1. α-cristobalite SiO₂(101) slab with single (Q3) silanols at a coverage of 4.9 nm⁻², surface O atom (bonded to Si, and to Hf of the adsorbate; level with the adsorbate-free surface's top heavy atom; one of 2 alike) beside the adsorbed product of the step O-H* + O-Hf(NEtMe)3* → (O)2Hf(NEtMe)2* + HNEtMe (earlier: Hf(NEtMe)4 binds at O-H and loses NEtMe as HNEtMe), coverage 0.61 × 10¹⁴ cm⁻²: r²SCAN ΔSCF on r²SCAN+rVV10 geometries (remark: its lab check passed, but had no case like this; the product may have lower forms) O 1s core ionization energy (relative to the vacuum level of the surface with no adsorbate, calibrated using one experimental peak) 536.96 eV, O 1s relative binding energy (substrate line set to zero) -1.01 eV, initial-state contribution to the O 1s core-level shift relative to the substrate peak -0.40 eV, final-state contribution to the O 1s core-level shift relative to the substrate peak -0.61 eV
2. Ru(0001) with a quarter monolayer of atomic oxygen adsorbed at hcp hollows in a (2×2) arrangement, surface O atom (bonded to 3 Ru, and to Si of the adsorbate; 0.2 Å above the adsorbate-free surface's top heavy atom) beside reacted SiHMe3 (split into C3H9Si (on O) and H (on Ru)), coverage 0.99 × 10¹⁴ cm⁻²: PBEsol ΔSCF on r²SCAN+rVV10 geometries (remark: its lab check passed, but had no case like this; other products may be lower) O 1s XPS peak position on a Fermi-referenced binding-energy scale calibrated with one measured line 531.44 eV
3. Mo(110)/a-Al₂O₃/Mo(110), O atom (bonded to 3 Al at 1.76 to 1.82 Å; 4.9 Å into the amorphous Al2O3 from the electrode's outer plane) in a stack: PBEsol ΔSCF on r²SCAN geometries (remark: atoms' shifts narrowly missed their lab check; one small model of the interface; the stack has a lower, rebuilt form; the oxide's binding energies are probably too high) Fermi-level-referenced O 1s binding energy (calibrated with one measured line) 532.14 eV
4. clean amorphous InGaZnO₄ surface, surface O atom (bonded to Ga, and to C of the adsorbate; 0.2 Å below the adsorbate-free surface's top heavy atom) beside intact adsorbed CF2, coverage 0.86 × 10¹⁴ cm⁻²: PBEsol ΔSCF on r²SCAN+rVV10 geometries (remark: its lab check passed, but had no case like this; one small patch, and a learned potential made the glass; at best metastable, as a reacted form is lower; a bond of the surface opens) O 1s core ionization energy (relative to the vacuum level of the surface with no adsorbate, calibrated using one experimental peak) 537.43 eV, O 1s relative binding energy (substrate line set to zero) 1.34 eV
5. hydroxylated m-ZrO₂(1̄11) slab with 4.5 bridge-bonded OH per nm² of surface, surface O atom (bonded to H and Zr, and to Hf of the adsorbate; 1.0 Å above the adsorbate-free surface's top heavy atom) beside reacted HfCp(NMe2)3 (turned into C11H24HfN3 (with H from the slab, on O)), coverage 0.75 × 10¹⁴ cm⁻²: r²SCAN ΔSCF on r²SCAN+rVV10 geometries (remark: its lab check passed, but had no case like this; other products may be lower) O 1s core ionization energy (relative to the vacuum level of the surface with no adsorbate, calibrated using one experimental peak) 536.14 eV, O 1s relative binding energy (substrate line set to zero) 1.48 eV, initial-state contribution to the O 1s core-level shift relative to the substrate peak 0.51 eV, final-state contribution to the O 1s core-level shift relative to the substrate peak 0.97 eV
6. hydroxyl-terminated α-Al₂O₃(0001) at a bridging OH coverage of 15.3 nm⁻², surface O atom (bonded to H and 2 Al, and to Al of the adsorbate; donating 2 H bonds to O; 0.1 Å above the adsorbate-free surface's top heavy atom) beside intact adsorbed AlHMe2, coverage 0.73 × 10¹⁴ cm⁻²: r²SCAN ΔSCF on r²SCAN+rVV10 geometries (remark: its lab check passed, but had no case like this) O 1s core ionization energy (relative to the vacuum level of the surface with no adsorbate, calibrated using one experimental peak) 536.50 eV, O 1s relative binding energy (substrate line set to zero) 2.26 eV, initial-state contribution to the O 1s core-level shift relative to the substrate peak 1.76 eV, final-state contribution to the O 1s core-level shift relative to the substrate peak 0.50 eV
7. hydroxylated monoclinic HfO₂(1̄11) surface (2.3 terminal OH/nm², 2.3 bridging OH/nm²), O atom (in C2H7HfNO; bonded to H and Hf) of the adsorbed product of the step (O)2Hf(NMe2)2* + H2O → (O)2Hf(NMe2)(OH)* + HNMe2 (earlier: Hf(NMe2)4 binds at O-H and loses NMe2 as HNMe2, then the grafted group loses NMe2 as HNMe2 to another O-H), coverage 0.76 × 10¹⁴ cm⁻²: HSE06 ΔSCF on r²SCAN+rVV10 geometries (remark: its lab check passed, but had no case like this; the product may have lower forms) O 1s core ionization energy (relative to the vacuum level of the surface with no adsorbate, calibrated using one experimental peak) 536.61 eV, O 1s relative binding energy (substrate line set to zero) 1.42 eV
8. gaseous ozone (O3), O atom (bonded to O; one of 2 alike), isolated molecule: PBEsol ΔSCF on r²SCAN+rVV10 geometries O 1s ionization potential (IP, relative to vacuum, aligned to one experimental line) 541.77 eV, shift in O 1s core ionisation energy relative to oxygen attached to 2 H in H₂O gas 1.87 eV